Calculated properties

r²SCAN+D3(BJ) gives tetragonal Y3Sc2In2N7 [I4/mmm, #139] a formation enthalpy of -1.47 eV/atom.
r2SCAN predicts that AgLi4NBr2 [R-3m] has a formation enthalpy of -0.81 eV/atom.
SCAN gives orthorhombic BaAg2SiSe4 [I222, #23] (remark: doubtful: it includes the strain energy of another functional's geometry) a formation enthalpy of -0.88 eV/atom.
optB86b-vdW gives CrVO4-type InPO4 (remark: doubtful: it relaxed to a cell whose proportions differ from the given one's by over 8%) a formation enthalpy of -2.12 eV/atom.
r2SCAN gives tetragonal SnS2 [I-42d, #122] a formation enthalpy of -0.44 eV/atom. In the lab, SnS2 (P-3m1) shows a formation enthalpy of -167 kJ/mol (298 K).
MACE-MPA-0 (machine-learned potential) predicts that monoclinic Ag3Tl2BiO6 [C2/m, #12] has a formation enthalpy of -0.73 eV/atom.
optPBE-vdW gives cubic MgTiIrZn [F-43m, #216] a formation enthalpy of -0.49 eV/atom.
r2SCAN predicts that trigonal Pb3Sn3S4Se2 [P3m1, #156] has a formation enthalpy of -0.55 eV/atom.
r2SCAN predicts that hexagonal Nb3Co2Mg3 [P-62m, #189] has a formation enthalpy of 0.14 eV/atom.
HSE06 gives AuCuIn4 [P4/mmm] a formation enthalpy of -0.16 eV/atom.
rVV10 gives ZrSn3Te5Se3 [P1] a formation enthalpy of -0.36 eV/atom.
BEEF-vdW gives monoclinic Hf2ZrSSe5 [Cm, #8] a formation enthalpy of -1.38 eV/atom.
LDA predicts that orthorhombic Ag2SiSe3 [Cmc21, #36] (remark: doubtful: it includes the strain energy of another functional's geometry) has a formation enthalpy of -0.16 eV/atom.
PBEsol gives La2Cu [Pnnm] a formation enthalpy of 0.14 eV/atom.
PBEsol gives orthorhombic TiMo3B4 [Pmm2, #25] a formation enthalpy of -0.72 eV/atom.
SevenNet-0 (machine-learned potential) gives tetragonal Hf2PdH2 [I4/mmm, #139] a formation enthalpy of -0.56 eV/atom.
r2SCAN predicts that orthorhombic Zr4CN [Cmmm, #65] has a formation enthalpy of -1.06 eV/atom.
BEEF-vdW predicts that rhombohedral Mg2RhAl3 [R-3m, #166] has a formation enthalpy of -0.42 eV/atom.
rev-vdW-DF2 gives hexagonal CaAgP [P63/mmc, #194] a formation enthalpy of -0.78 eV/atom.
BEEF-vdW gives trigonal KSbS2 [P-3m1, #164] a formation enthalpy of -0.74 eV/atom.
PET-OMat-S (machine-learned potential) predicts that monoclinic Al6C3Te2S [C2, #5] has a formation enthalpy of -0.19 eV/atom.
MS-PBEl gives orthorhombic WPt [Pmma, #51] a formation enthalpy of -0.30 eV/atom.
WC gives tetragonal YScInN3 [I4mm, #107] (remark: doubtful: it includes the strain energy of another functional's geometry) a formation enthalpy of -1.19 eV/atom.
LDA predicts that hexagonal TiAg3 [P63/mmc, #194] (remark: doubtful: it includes the strain energy of another functional's geometry) has a formation enthalpy of 0.13 eV/atom.